DFT results

r²SCAN run on amorphous InGaZnO4, O atom (bonded to 1 In, 1 Ga and 2 Zn; 3.28 Å from the defect) at interstitial H (charge -1; as H on metal; nearest metals Zn at 1.7 Å, Zn at 1.8 Å, Ga at 3.0 Å, Ga at 3.0 Å and Zn at 3.2 Å) (remark: such values missed their lab check; a learned potential made the glass; usually not the lowest form at this charge; the sign means little, as η is near 1) finished: quadrupole coupling C_Q of ¹⁷O = -3.11 MHz, field-gradient asymmetry η = 0.99
HSE06 on r2SCAN geometries run on amorphous indium-gallium oxide (2:1 In:Ga), O atom (bonded to 1 In and 2 Ga at 1.83 to 2.19 Å), no defects, quench #1 (remark: such values missed their lab check; a learned potential made the glass) finished: quadrupole coupling C_Q of ¹⁷O = 6.87 MHz
r²SCAN run on amorphous In-Ga-Zn-O (In:Ga:Zn = 1:2:1), O atom (bonded to 3 Ga; 3.09 Å from the defect) at interstitial H (charge -1; as a hydroxyl; nearest metals Zn at 2.4 Å, Ga at 2.5 Å, Zn at 2.6 Å, Ga at 2.7 Å and Zn at 2.7 Å) (remark: such values missed their lab check; a learned potential made the glass; it may ionize in a larger cell; metals trap two of the electrons, and in HSE06 such forms are almost never as stable as charge +1) finished: quadrupole coupling C_Q of ¹⁷O = 5.29 MHz, field-gradient asymmetry η = 0.39
r²SCAN run on amorphous In-Ga-Zn-O (In:Ga:Zn = 1:3:2), O atom (bonded to 1 In, 1 Ga and 1 Zn; 3.28 Å from the defect) at an O vacancy holding two H (charge +2; as one H on metal and a hydroxyl; the missing O was bonded to 2 Ga and 1 Zn; nearest metals Ga at 1.9 Å, Ga at 2.0 Å, Zn at 2.9 Å, Ga at 3.3 Å and Ga at 3.3 Å) (remark: such values missed their lab check; a learned potential made the glass) finished: quadrupole coupling C_Q of ¹⁷O = 4.89 MHz, field-gradient asymmetry η = 0.07
r²SCAN run on amorphous In-Ga-Zn oxide (In:Ga:Zn = 3:1:2), O atom (bonded to 1 In, 1 Ga and 1 Zn; 3.30 Å from the defect) at an O vacancy holding one H (charge +1; as H on metal; the missing O was bonded to 3 In; nearest metals In at 2.0 Å, In at 2.3 Å, In at 2.5 Å, Zn at 3.6 Å and In at 3.7 Å) (remark: such values missed their lab check; a learned potential made the glass) finished: quadrupole coupling C_Q of ¹⁷O = 4.67 MHz, field-gradient asymmetry η = 0.56
r²SCAN run on amorphous Ga2O3, O atom (bonded to 3 Ga; 2.82 Å from the defect) at an O vacancy (charge +2; the missing O was bonded to 3 Ga; nearest metals Ga at 2.3 Å, Ga at 2.4 Å, Ga at 2.7 Å, Ga at 3.0 Å and Ga at 3.3 Å) (remark: such values missed their lab check; a learned potential made the glass) finished: quadrupole coupling C_Q of ¹⁷O = 5.43 MHz, field-gradient asymmetry η = 0.73
LAK on r2SCAN geometries run on amorphous In2O3, O atom (bonded to 4 In; to 3 In without the defect; 3.17 Å from the defect) at interstitial H (charge -1; as a hydroxyl; nearest metals In at 2.7 Å, In at 2.9 Å, In at 2.9 Å, In at 3.0 Å and In at 3.2 Å) (remark: such values missed their lab check; a learned potential made the glass; the structure isn't a minimum in HSE06; it may ionize in a larger cell; metals trap two of the electrons, and in HSE06 such forms are almost never as stable as charge +1; includes a lasting rearrangement of the glass; the sign means little, as η is near 1) finished: quadrupole coupling C_Q of ¹⁷O = -3.02 MHz
r2SCAN with semicore states run on amorphous In-Ga-Zn-O (In:Ga:Zn = 10:1:1), O atom (bonded to 3 In at 2.01 to 2.14 Å), no defects, quench #4 (remark: such values missed their lab check; a learned potential made the glass) finished: quadrupole coupling C_Q of ¹⁷O = 3.80 MHz
LAK on r2SCAN geometries run on amorphous In-Ga-Zn-O (In:Ga:Zn = 2:1:2), O atom (bonded to 1 In, 1 Ga and 2 Zn; to 1 In, 1 Ga and 3 Zn without the defect; 3.41 Å from the defect) at an O vacancy (charge +2; the missing O was bonded to 1 In and 2 Ga; nearest metals Ga at 2.6 Å, In at 2.7 Å, Ga at 2.8 Å, Zn at 3.3 Å and Ga at 3.3 Å) (remark: such values missed their lab check; a learned potential made the glass) finished: quadrupole coupling C_Q of ¹⁷O = 2.30 MHz
HSE06 on r2SCAN geometries run on amorphous In-Ga-Zn-O (In:Ga:Zn = 2:1:1), O atom (bonded to 2 In and 1 Ga at 1.87 to 2.23 Å), no defects, quench #1 (remark: such values missed their lab check; a learned potential made the glass) finished: quadrupole coupling C_Q of ¹⁷O = 4.49 MHz
HSE06 on r2SCAN geometries run on amorphous In-Ga-Zn oxide (In:Ga:Zn = 1:3:6), O atom (bonded to 1 Ga and 3 Zn; 3.96 Å from the defect) at an O vacancy (charge 0; the missing O was bonded to 1 In, 1 Ga and 1 Zn; nearest metals Ga at 1.7 Å, In at 1.8 Å, Zn at 2.5 Å, Zn at 3.3 Å and Zn at 3.5 Å) (remark: such values missed their lab check; a learned potential made the glass) finished: quadrupole coupling C_Q of ¹⁷O = -1.18 MHz
HSE06 on r2SCAN geometries run on amorphous In-Ga-Zn oxide (In:Ga:Zn = 5:1:3), O atom (bonded to 1 In, 1 Ga and 2 Zn; 3.65 Å from the defect) at interstitial H (charge -1; as a hydroxyl; nearest metals Zn at 2.5 Å, Zn at 2.6 Å, Zn at 2.6 Å, In at 2.9 Å and In at 2.9 Å) (remark: such values missed their lab check; a learned potential made the glass; metals trap two of the electrons, and in HSE06 such forms are almost never as stable as charge +1; includes a lasting rearrangement of the glass) finished: quadrupole coupling C_Q of ¹⁷O = 3.82 MHz